Calculations on the point defect Sb_Al^× (next to 4 As) in orthorhombic Al6As5Sb in C222 (24-atom simulation cell) with r²SCAN yield an average outward breathing displacement of the defect's nearest neighbours of 0.261 angstrom and a largest host-atom relaxation distance of 0.267 angstrom.
With r²SCAN, we obtain for a neutral S-on-Cu antisite in Sr2Cu2SSeF2 in P4mm (32-atom cell) an average outward breathing displacement of the defect's nearest neighbours of 0.164 angstrom and a largest host-atom relaxation distance of 0.782 angstrom.
With r²SCAN, we obtain for the point defect Vac_Zn^× (site 3 of 3) in orthorhombic CdZnSSe in Pmm2 (24-atom simulation cell) an average outward breathing displacement of the defect's nearest neighbours of -0.039 angstrom and a largest host-atom relaxation distance of 0.122 angstrom.
With r²SCAN, we obtain for the point defect Vac_Te^× (8-fold site) in monoclinic Ni6AlTe2 in Cm (36-atom simulation cell) an average outward breathing displacement of the defect's nearest neighbours of -0.088 angstrom and a largest host-atom relaxation distance of 0.109 angstrom.
With r²SCAN, we obtain for the point defect Ti_Zn^× in cubic Ti3ZnN in Pm-3m (35-atom simulation cell) an average outward breathing displacement of the defect's nearest neighbours of -0.010 angstrom and a largest host-atom relaxation distance of 0.026 angstrom.
With GGA-PBEsol, we obtain for the point defect Ge_Si^× (site 5 of 14) in triclinic GeSi7 in P1 (32-atom simulation cell) an average outward breathing displacement of the defect's nearest neighbours of 0.037 angstrom and a largest host-atom relaxation distance of 0.040 angstrom.
With r²SCAN, we obtain for the point defect Vac_O^× in alpha-cristobalite silica (24-atom simulation cell) an average outward breathing displacement of the defect's nearest neighbours of -0.288 angstrom and a largest host-atom relaxation distance of 0.899 angstrom.
With r²SCAN+D3(BJ), we obtain for the point defect Vac_Al^× (next to 1 Br) in monoclinic Al2Te2ClBr in Cm (36-atom simulation cell) an average outward breathing displacement of the defect's nearest neighbours of -1.389 angstrom and a largest host-atom relaxation distance of 1.905 angstrom.
Calculations on the point defect Vac_Si^× in tetragonal GeSiO4 in P-421m (24-atom simulation cell) with r²SCAN yield an average outward breathing displacement of the defect's nearest neighbours of 0.112 angstrom and a largest host-atom relaxation distance of 0.135 angstrom.
Calculations on the point defect Vac_B^× in hexagonal TiMoB4 in P6/mmm (24-atom simulation cell) with r²SCAN yield an average outward breathing displacement of the defect's nearest neighbours of -0.016 angstrom and a largest host-atom relaxation distance of 0.077 angstrom.
Calculations on a neutral Ni vacancy (next to 2 Ni, 3 Sb and 3 Sn) in Ni3Sn2Sb2 in P1 (35-atom cell) with r²SCAN yield an average outward breathing displacement of the defect's nearest neighbours of -0.040 angstrom and a largest host-atom relaxation distance of 0.155 angstrom.
Calculations on the point defect Vac_Sc^× (next to 3 Se and 3 Te) in triclinic ScSbSe2Te in P1 (30-atom simulation cell) with r²SCAN+D3(BJ) yield an average outward breathing displacement of the defect's nearest neighbours of 0.255 angstrom and a largest host-atom relaxation distance of 0.894 angstrom.
Calculations on the point defect Vac_Fe^× in cubic HfFe4Pd in F-43m (24-atom simulation cell) with r²SCAN yield an average outward breathing displacement of the defect's nearest neighbours of -0.060 angstrom and a largest host-atom relaxation distance of 0.077 angstrom.
With r²SCAN, we obtain for a neutral Cd vacancy (site 1 of 3) in Mg2Cd3Se2Te3 in Imm2 (30-atom cell) an average outward breathing displacement of the defect's nearest neighbours of -0.168 angstrom and a largest host-atom relaxation distance of 0.239 angstrom.
Calculations on the point defect Va_O^× (next to 1 V) in tetragonal VNbW2O10 in P4mm (28-atom simulation cell) with r²SCAN yield an average outward breathing displacement of the defect's nearest neighbours of 0.675 angstrom and a largest host-atom relaxation distance of 0.675 angstrom.
With r²SCAN, we obtain for a neutral Y vacancy in Y2PdCu3Ga4 in P-4m2 (30-atom cell) an average outward breathing displacement of the defect's nearest neighbours of -0.012 angstrom and a largest host-atom relaxation distance of 0.089 angstrom.
Calculations on the point defect Vac_Al^× in tetragonal NbAlC in P4/nmm (48-atom simulation cell) with r²SCAN yield an average outward breathing displacement of the defect's nearest neighbours of -0.015 angstrom and a largest host-atom relaxation distance of 0.164 angstrom.
Calculations on a neutral In vacancy (site 3 of 4) in In6N5As in Cm (36-atom cell) with r²SCAN (remark: doubtful: a label or description may not fit the structure that was computed) yield an average outward breathing displacement of the defect's nearest neighbours of 0.011 angstrom.
Calculations on the point defect Ni_Cu^× in tetragonal NiCu2In in P4/mmm (32-atom simulation cell) with r²SCAN yield an average outward breathing displacement of the defect's nearest neighbours of -0.014 angstrom and a largest host-atom relaxation distance of 0.039 angstrom.
Calculations on a neutral Pd vacancy (site 1 of 3) in Pd3NiSe6 in R3 (30-atom cell) with r²SCAN yield an average outward breathing displacement of the defect's nearest neighbours of -0.093 angstrom and a largest host-atom relaxation distance of 0.242 angstrom.
Calculations on the point defect Vac_Sn^× (10-fold site) in tetragonal MgYSn2 in I-42m (32-atom simulation cell) with r²SCAN yield an average outward breathing displacement of the defect's nearest neighbours of 0.002 angstrom and a largest host-atom relaxation distance of 0.144 angstrom.
Calculations on the point defect Vac_Sb^× in orthorhombic In3AlP2Sb2 in Fmm2 (32-atom simulation cell) with r²SCAN yield an average outward breathing displacement of the defect's nearest neighbours of -0.168 angstrom and a largest host-atom relaxation distance of 0.617 angstrom.
Calculations on the point defect Vac_Ga^× (site 1 of 4) in tetragonal MgIn2Ga9 in P4/mmm (24-atom simulation cell) with GGA-PBEsol yield an average outward breathing displacement of the defect's nearest neighbours of -0.054 angstrom and a largest host-atom relaxation distance of 0.373 angstrom.
With r²SCAN, we obtain for the point defect Vac_Si^× (5-fold site) in tetragonal CaNiSi3 in I4mm (25-atom simulation cell) an average outward breathing displacement of the defect's nearest neighbours of 0.108 angstrom and a largest host-atom relaxation distance of 0.212 angstrom.
With r²SCAN, we obtain for the point defect Ti_Sn^× in tetragonal TiAu2Sn in P4/mmm (32-atom simulation cell) an average outward breathing displacement of the defect's nearest neighbours of -0.090 angstrom and a largest host-atom relaxation distance of 0.133 angstrom.
Calculations on the point defect Vac_In^× in tetragonal Rh2ZnIn2 in P4/mbm (30-atom simulation cell) with r²SCAN yield an average outward breathing displacement of the defect's nearest neighbours of -0.022 angstrom and a largest host-atom relaxation distance of 0.255 angstrom.
Calculations on a neutral Li vacancy in LiVO2 in I41/amd (32-atom cell) with r²SCAN yield an average outward breathing displacement of the defect's nearest neighbours of 0.046 angstrom and a largest host-atom relaxation distance of 0.098 angstrom.
Calculations on the point defect Vac_F^× (site 1 of 6) in triclinic CsSnGaF6 in P1 (27-atom simulation cell) with GGA-PBEsol yield an average outward breathing displacement of the defect's nearest neighbours of -0.056 angstrom and a largest host-atom relaxation distance of 0.744 angstrom.
Calculations on the point defect Ge_Ca^× in cubic Ca3Ru4Ge4 in I-43m (44-atom simulation cell) with r²SCAN yield an average outward breathing displacement of the defect's nearest neighbours of -0.115 angstrom and a largest host-atom relaxation distance of 0.316 angstrom.
With r²SCAN, we obtain for the point defect Vac_Ga^× (site 2 of 2) in triclinic In5Ga2As7 in P1 (28-atom simulation cell) an average outward breathing displacement of the defect's nearest neighbours of -0.182 angstrom and a largest host-atom relaxation distance of 0.354 angstrom.
Calculations on the point defect Vac_Co^× (next to 2 Al, 6 Co and 4 Ti) in tetragonal Ti2Co3Al3 in P4mm (32-atom simulation cell) with r²SCAN yield an average outward breathing displacement of the defect's nearest neighbours of -0.086 angstrom and a largest host-atom relaxation distance of 0.717 angstrom.
With r²SCAN, we obtain for a neutral As-on-Ga antisite (site 4 of 4) in In3Ga4P6As in Cm (28-atom cell) an average outward breathing displacement of the defect's nearest neighbours of 0.130 angstrom and a largest host-atom relaxation distance of 0.168 angstrom.